Simulation summary

| Formula | Case | Functional | Remark | Result |
|---|---|---|---|---|
| bare ruthenium (0001) substrate | band of the C-H stretch of CH bonded to two C, Pt and Ru (4 modes per cell) at the reacting site after the step Pt(MeCp)Me3 → C9H15Pt* + H* (Pt(MeCp)Me3 dissociates at a C-H bond of the ring's methyl), 1.0 nm² per periodic cell | r2SCAN+rVV10 | such values missed their lab check in r2SCAN+rVV10; the product may have lower forms | ω$_{harm}$ (lowest mode of the band) 3156 cm-1; max. harmonic freq. in the band 3176 cm-1 |
| H-saturated Si(100)-2×1 (two H per dimer, one on each Si) | band of the antisymmetric C-H stretch of CH3 bonded to O (6 modes per cell) at the reacting site after the step Si-H* + Hf(OMe)4 → Si-Hf(OMe)3* + MeOH, 1.2 nm² per periodic cell | r2SCAN+rVV10 | the product may have lower forms | ω$_{harm}$ (lowest mode of the band) 3051 cm-1; max. harmonic freq. in the band 3067 cm-1 |
| α-cristobalite SiO2(101) with 2.4 OSiMe3 and 2.4 OH per nm² | band of the symmetric C-H stretch of CH3 bonded to Si (2 modes per cell) at the reacting site before the step O-H* + SiMe3(NMe2) → O-SiMe3* + HNMe2, 1.6 nm² cell | r2SCAN+rVV10 | such values missed their lab check in r2SCAN+rVV10; one of several forms of this termination | ω$_{harm}$ (lowest mode of the band) 3008 cm-1; max. harmonic freq. in the band 3019 cm-1 |
| AlN(10$\bar{1}$0) with OH and H coadsorbed one per site on all first-layer Al and N atoms respectively | band of the O-H stretch of weakly hydrogen-bonded OH bonded to Al (4 modes per cell) at the reacting site before the step O-H* + MoO2Cl2 → O-MoO2Cl* + HCl, 0.9 nm² per periodic cell | r2SCAN+rVV10 | - | ω$_{harm}$ (lowest mode of the band) 3751 cm-1; max. harmonic freq. in the band 3760 cm-1 |
| Ge(100)-(2×1) surface made up of H–Ge–Ge–SH dimers with all SH groups on one side of the row | band of the symmetric N-C stretch of CH3 bonded to N (3 modes per cell) at the reacting site after the step S-H* + Hf(NMe2)4 → S-Hf(NMe2)3* + HNMe2, 1.3 nm² per periodic cell | r2SCAN+rVV10 | the product may have lower forms | ω$_{harm}$ (lowest mode of the band) 962 cm-1; max. harmonic freq. in the band 979 cm-1; ν̃_harm (E ⊥ surface) 969 cm-1; IR frequency in the harmonic approximation, with the E-field along the surface 964 cm-1 |
| hydroxyl-terminated monoclinic HfO$_{2}$($\bar{1}$11) with 2.3 terminal and 2.3 bridged OH per nm² | band of the wag of CH2 bonded to Al and C (mixed with the rock of CH3 bonded to C; 2 modes per cell) at the reacting site after the step O-H* + AlEt3 → O-AlEt2* + C2H6, 1.3 nm² per periodic cell | r2SCAN+rVV10 | such values missed their lab check in r2SCAN+rVV10; the product may have lower forms | ω$_{harm}$ (lowest mode of the band) 1209 cm-1; max. harmonic freq. in the band 1214 cm-1 |
| hydroxylated (0001) surface of α-Al$_{2}$O$_{3}$ at a bridging OH coverage of 15.3 nm⁻² | band of the umbrella of CH3 bonded to Si (3 modes per cell) at the reacting site before the step O-SiMe3* + ZnEt2 → O-ZnEt* + SiMe3Et (earlier: SiMe3(NMe2) binds at O-H and loses NMe2 as HNMe2), 1.4 nm² per periodic cell | r2SCAN+rVV10 | such values missed their lab check in r2SCAN+rVV10 | ω$_{harm}$ (lowest mode of the band) 1238 cm-1; max. harmonic freq. in the band 1257 cm-1; ν̃_harm (E ⊥ surface) 1256 cm-1; IR frequency in the harmonic approximation, with the E-field along the surface 1243 cm-1 |
| OH-terminated amorphous InGaZnO$_{4}$ (6.9 OH nm⁻²) | band of the bend of OH bonded to Ga and In (mixed with the antisymmetric deformation of SiH3 bonded to O; the higher in wavenumber of 2 such; 2 modes per cell) at the reacting site before the step O-H* + O-SiH3* → (O)2SiH2* + H2 (earlier: SiH3(NiPr2) binds at O-H and loses NiPr2 as HNiPr2), 1.2 nm² per periodic cell | r2SCAN+rVV10 | such values missed their lab check in r2SCAN+rVV10; one small patch, and a learned potential made the glass | ω$_{harm}$ (lowest mode of the band) 971 cm-1; max. harmonic freq. in the band 1003 cm-1; ν̃_harm (E ⊥ surface) 995 cm-1; IR frequency in the harmonic approximation, with the E-field along the surface 974 cm-1 |
| TiN(111) capped by a complete NH layer at the positions of the next N layer | band of the bend of NH bonded to three Ti (the 3rd highest in wavenumber of 3 such; 11 modes per cell), 0.9 nm² per periodic cell | r2SCAN+rVV10 | such values missed their lab check in r2SCAN+rVV10; an idealized termination | ω$_{harm}$ (lowest mode of the band) 470 cm-1; max. harmonic freq. in the band 525 cm-1 |
| bare Al(111) | band of the bend of CH bonded to two C and Ru (mixed with the C-C stretch of CH bonded to two C and Ru; the highest in wavenumber of 6 such; 2 modes per cell) at the reacting site after the step RuCp2 → Ru(C5H5)* + C5H5*, 1.1 nm² cell | r2SCAN+rVV10 | such values missed their lab check in r2SCAN+rVV10; the product may have lower forms | ω$_{harm}$ (lowest mode of the band) 1432 cm-1; max. harmonic freq. in the band 1440 cm-1 |
| 4H-SiC(0001):H (1 H per top Si) | band of the rock of CH3 bonded to N (mixed with the antisymmetric N-C stretch of CH3 bonded to N; the 3rd highest in wavenumber of 3 such; 6 modes per cell) at the reacting site after the step Si-H* + Hf(NMe2)4 → Si-Hf(NMe2)3* + HNMe2, 1.0 nm² per periodic cell | r2SCAN+rVV10 | the product may have lower forms | ω$_{harm}$ (lowest mode of the band) 1070 cm-1; max. harmonic freq. in the band 1094 cm-1 |